We ran r²SCAN+rVV10 on BaGdAgSe2S [Cmcm] and found that its silver 4d occupation number per atom is 9.8, its occupied Ag 4d band center relative to the valence band maximum is -3.88 eV, its barium 5p occupation number per atom is 6.0, its occupied Ba 5p band center relative to the valence band maximum is -12.66 eV, its gadolinium 5d occupation number per atom is 1.9 and its gadolinium 4f occupation number per atom is 7.1.
When Y3Rh4Sn [R-3m] is calculated with r2SCAN, the yttrium 4d occupation number per atom is 2.0, the centre of gravity of the occupied Y 4d states with respect to the Fermi energy is -2.78 eV, the rhodium 4d occupation number per atom is 8.4, the centre of gravity of the occupied Rh 4d states with respect to the Fermi energy is -2.59 eV, the tin 5s occupation number per atom is 1.3 and the centre of gravity of the occupied Sn 5s states with respect to the Fermi energy is -8.39 eV.
We ran r²SCAN+rVV10 on Re2O4Cl5 [P1] and found that its rhenium 5d occupation number per atom is 4.2, its occupied Re 5d band center relative to the valence band maximum is -5.52 eV, its oxygen 2p occupation number per atom is 4.5, its occupied O 2p band center relative to the valence band maximum is -4.29 eV, its chlorine 3p occupation number per atom is 5.3 and its occupied Cl 3p band center relative to the valence band maximum is -2.68 eV.
We ran r2SCAN on CaPdCuGe2 [I-4m2] and found that its palladium 4d occupation number per atom is 9.3, its centre of gravity of the occupied Pd 4d states with respect to the Fermi energy is -3.60 eV, its copper 3d occupation number per atom is 9.7, its centre of gravity of the occupied Cu 3d states with respect to the Fermi energy is -3.26 eV, its germanium 4s occupation number per atom is 1.5 and its centre of gravity of the occupied Ge 4s states with respect to the Fermi energy is -8.91 eV.
We ran r²SCAN+U on Ba2MgNpO6 [Fm-3m] and found that its barium 5p occupation number per atom is 5.9, its occupied Ba 5p band center relative to the valence band maximum is -10.63 eV, its neptunium 6d occupation number per atom is 1.8, its occupied Np 6d band center relative to the valence band maximum is -2.87 eV, its neptunium 5f occupation number per atom is 3.6 and its occupied Np 5f band center relative to the valence band maximum is -1.27 eV.
When SrLaPd2Sb2 [P-3m1] is calculated with r²SCAN+rVV10, the antimony 5s occupation number per atom is 1.6, the centre of gravity of the occupied Sb 5s states with respect to the Fermi energy is -9.35 eV, the antimony 5p occupation number per atom is 4.0 and the centre of gravity of the occupied Sb 5p states with respect to the Fermi energy is -2.35 eV.
When Mn9Fe4O24 [Cm] is calculated with r²SCAN+U, the manganese 3d occupation number per atom is 4.8, the occupied Mn 3d band center relative to the valence band maximum is -4.50 eV, the iron 3d occupation number per atom is 5.7, the occupied Fe 3d band center relative to the valence band maximum is -5.82 eV, the oxygen 2p occupation number per atom is 4.9 and the occupied O 2p band center relative to the valence band maximum is -3.43 eV.
When HfTi7N8 [Fm-3m] is calculated with r2SCAN, the hafnium 5d occupation number per atom is 2.3, the centre of gravity of the occupied Hf 5d states with respect to the Fermi energy is -5.23 eV, the titanium 3d occupation number per atom is 2.5, the centre of gravity of the occupied Ti 3d states with respect to the Fermi energy is -3.98 eV, the nitrogen 2p occupation number per atom is 4.2 and the centre of gravity of the occupied N 2p states with respect to the Fermi energy is -5.56 eV.
When La8CoRh2Cu [P2/m] is calculated with r2SCAN, the lanthanum 5d occupation number per atom is 2.2, the centre of gravity of the occupied La 5d states with respect to the Fermi energy is -1.59 eV, the lanthanum 4f occupation number per atom is 0.2, the centre of gravity of the occupied La 4f states with respect to the Fermi energy is -1.78 eV, the cobalt 3d occupation number per atom is 7.9 and the centre of gravity of the occupied Co 3d states with respect to the Fermi energy is -1.76 eV.
When RbPuO3(SeO3) [P1] is calculated with r²SCAN+U, the selenium 4p occupation number per atom is 2.1, the occupied Se 4p band center relative to the valence band maximum is -4.63 eV, the oxygen 2p occupation number per atom is 4.5 and the occupied O 2p band center relative to the valence band maximum is -2.38 eV.
When LaGeI [P-3m1] is calculated with r²SCAN+rVV10, the iodine 5p occupation number per atom is 5.2 and the centre of gravity of the occupied I 5p states with respect to the Fermi energy is -3.95 eV.
When Y2Ga2Al [C2/m] is calculated with r2SCAN, the aluminum 3p occupation number per atom is 2.1 and the centre of gravity of the occupied Al 3p states with respect to the Fermi energy is -3.36 eV.
We ran r2SCAN on Ti2Ta4W3 [P-3m1] and found that its titanium 3d occupation number per atom is 2.9, its centre of gravity of the occupied Ti 3d states with respect to the Fermi energy is -1.40 eV, its tantalum 5d occupation number per atom is 4.1, its centre of gravity of the occupied Ta 5d states with respect to the Fermi energy is -1.92 eV, its tungsten 5d occupation number per atom is 5.0 and its centre of gravity of the occupied W 5d states with respect to the Fermi energy is -2.07 eV.
When La2IrPd [Amm2] is calculated with r2SCAN, the palladium 4d occupation number per atom is 9.2 and the centre of gravity of the occupied Pd 4d states with respect to the Fermi energy is -3.49 eV.
When AgTe2Se3 [I4/mmm] is calculated with r²SCAN+rVV10, the selenium 4p occupation number per atom is 4.4 and the centre of gravity of the occupied Se 4p states with respect to the Fermi energy is -3.54 eV.
When ScTiO [P4/nmm] is calculated with r2SCAN, the scandium 3d occupation number per atom is 1.7, the centre of gravity of the occupied Sc 3d states with respect to the Fermi energy is -3.12 eV, the titanium 3d occupation number per atom is 2.9, the centre of gravity of the occupied Ti 3d states with respect to the Fermi energy is -1.10 eV, the oxygen 2p occupation number per atom is 5.0 and the centre of gravity of the occupied O 2p states with respect to the Fermi energy is -6.71 eV.
We ran r²SCAN+rVV10 on Na3Ca2USe6 [C2/m] and found that its uranium 6d occupation number per atom is 2.7, its uranium 5f occupation number per atom is 2.8, its occupied U 5f band center relative to the valence band maximum is -0.56 eV, its selenium 4p occupation number per atom is 4.9 and its occupied Se 4p band center relative to the valence band maximum is -1.43 eV.
We ran r2SCAN on V6SnSb [Pm-3] and found that its antimony 5s occupation number per atom is 1.4, its centre of gravity of the occupied Sb 5s states with respect to the Fermi energy is -10.81 eV, its antimony 5p occupation number per atom is 3.7 and its centre of gravity of the occupied Sb 5p states with respect to the Fermi energy is -4.35 eV.
We ran r2SCAN on La4CoPt [C2/c] and found that its platinum 5d occupation number per atom is 8.8 and its centre of gravity of the occupied Pt 5d states with respect to the Fermi energy is -3.73 eV.
When C16H20MnN2O18 [P-1] is calculated with r²SCAN+U+rVV10, the nitrogen 2p occupation number per atom is 1.8, the occupied N 2p band center relative to the valence band maximum is -9.19 eV, the hydrogen 1s occupation number per atom is 0.4, the occupied H 1s band center relative to the valence band maximum is -7.76 eV, the manganese 3d occupation number per atom is 5.2 and the occupied Mn 3d band center relative to the valence band maximum is -2.14 eV.
When Ba5PdAg2O [Cmc21] is calculated with r2SCAN, the barium 5p occupation number per atom is 5.9, the centre of gravity of the occupied Ba 5p states with respect to the Fermi energy is -14.20 eV, the palladium 4d occupation number per atom is 9.7, the centre of gravity of the occupied Pd 4d states with respect to the Fermi energy is -2.90 eV, the silver 4d occupation number per atom is 9.9 and the centre of gravity of the occupied Ag 4d states with respect to the Fermi energy is -4.85 eV.
When ScZrTi2Sb2 [I4mm] is calculated with r2SCAN, the antimony 5s occupation number per atom is 1.5, the centre of gravity of the occupied Sb 5s states with respect to the Fermi energy is -10.38 eV, the antimony 5p occupation number per atom is 3.8 and the centre of gravity of the occupied Sb 5p states with respect to the Fermi energy is -3.71 eV.
We ran r2SCAN on Zr2Fe3Sn [P6_3/mmc] and found that its zirconium 4d occupation number per atom is 3.1, its centre of gravity of the occupied Zr 4d states with respect to the Fermi energy is -2.10 eV, its iron 3d occupation number per atom is 6.8, its centre of gravity of the occupied Fe 3d states with respect to the Fermi energy is -2.38 eV, its tin 5s occupation number per atom is 1.3 and its centre of gravity of the occupied Sn 5s states with respect to the Fermi energy is -8.53 eV.
We ran r2SCAN on La4PdGa3 [Pmm2] and found that its lanthanum 5d occupation number per atom is 2.1, its centre of gravity of the occupied La 5d states with respect to the Fermi energy is -1.53 eV, its lanthanum 4f occupation number per atom is 0.1, its centre of gravity of the occupied La 4f states with respect to the Fermi energy is -1.18 eV, its palladium 4d occupation number per atom is 9.2 and its centre of gravity of the occupied Pd 4d states with respect to the Fermi energy is -3.42 eV.
We ran r²SCAN+U on La4Ti9Si4O30 [C2/m] and found that its silicon 3p occupation number per atom is 0.9, its centre of gravity of the occupied Si 3p states with respect to the Fermi energy is -7.50 eV, its oxygen 2p occupation number per atom is 5.0 and its centre of gravity of the occupied O 2p states with respect to the Fermi energy is -5.49 eV.
When Ca3C3Br2 [Cmcm] is calculated with r2SCAN, the carbon 2p occupation number per atom is 3.6, the bromine 4p occupation number per atom is 5.7 and the occupied Br 4p band center relative to the valence band maximum is -4.09 eV.
We ran r2SCAN on ScHfNi4Ga2 [P-6m2] and found that its scandium 3d occupation number per atom is 1.9, its centre of gravity of the occupied Sc 3d states with respect to the Fermi energy is -2.06 eV, its hafnium 5d occupation number per atom is 3.0, its centre of gravity of the occupied Hf 5d states with respect to the Fermi energy is -2.64 eV, its nickel 3d occupation number per atom is 8.8 and its centre of gravity of the occupied Ni 3d states with respect to the Fermi energy is -2.01 eV.
When LaCuSi [P6_3/mmc] is calculated with r2SCAN, the lanthanum 5d occupation number per atom is 2.1, the centre of gravity of the occupied La 5d states with respect to the Fermi energy is -2.48 eV, the lanthanum 4f occupation number per atom is 0.2, the centre of gravity of the occupied La 4f states with respect to the Fermi energy is -1.69 eV, the copper 3d occupation number per atom is 9.7 and the centre of gravity of the occupied Cu 3d states with respect to the Fermi energy is -3.34 eV.
When NaLiFe(PO4)F [Pnma] is calculated with r²SCAN+U, the iron 3d occupation number per atom is 6.2, the occupied Fe 3d band center relative to the valence band maximum is -3.54 eV, the phosphorus 3p occupation number per atom is 1.1, the occupied P 3p band center relative to the valence band maximum is -7.01 eV, the oxygen 2p occupation number per atom is 5.1 and the occupied O 2p band center relative to the valence band maximum is -4.77 eV.
We ran r²SCAN+rVV10 on Ca7As3N2 [Cmmm] and found that its arsenic 4s occupation number per atom is 1.8, its centre of gravity of the occupied As 4s states with respect to the Fermi energy is -9.48 eV, its arsenic 4p occupation number per atom is 4.7, its centre of gravity of the occupied As 4p states with respect to the Fermi energy is -1.38 eV, its nitrogen 2p occupation number per atom is 4.9 and its centre of gravity of the occupied N 2p states with respect to the Fermi energy is -1.39 eV.
We ran r2SCAN on ZrCoGa5 [P4/mmm] and found that its gallium 4p occupation number per atom is 2.1 and its centre of gravity of the occupied Ga 4p states with respect to the Fermi energy is -4.30 eV.
We ran r²SCAN+U+rVV10 on C2H9N2O5PTi [P2_1/c] and found that its carbon 2p occupation number per atom is 2.9, its occupied C 2p band center relative to the valence band maximum is -4.94 eV, its phosphorus 3p occupation number per atom is 1.0, its occupied P 3p band center relative to the valence band maximum is -4.95 eV, its oxygen 2p occupation number per atom is 5.0 and its occupied O 2p band center relative to the valence band maximum is -2.36 eV.